At the DFT (r2SCAN) level, Nbᵢ⁰ in orthorhombic BaTaNb₂O₆ in No. 38 (30-atom cell) shows an electronic DOS in a window of about ±0.4 eV centered on the Fermi energy of 0.307 states/eV per atom.

According to SevenNet-0+D3(BJ) (machine-learned potential), a free-standing 2D crystal of trigonal Mg₄H₂O₅ in No. 164 (1 layer) has a cleavage energy of 0.6 J m-2.

At the hybrid DFT (HSE06) level, Cl substituting for S (site 3 of 5) in Cd4HgS5 in Cm (1 in 15) (remark: doubtful) shows a net magnetic moment of the simulation cell (spin only) of 0.000 μ_B and a largest local magnetic moment (spin contribution) of 0.000 μ_B.

At the DFT-PBEsol level, the tetragonal CoAl₂ (0 0 1) surface in No. 139 (12.4 Å film) shows a surface energy σ of 1.8 J m-2.